Simulation summary

With r2SCAN, we obtain for carbon-site oxygen (site 3 of 3) in zirconium tantalum carbide Zr2Ta3C5 in R-3m (20% O) an a of 3.219 Å, an average nearest-neighbor distance at the 6-coordinate dopant site of 2.351 Å and a relative change in volume per atom of 0.680 %.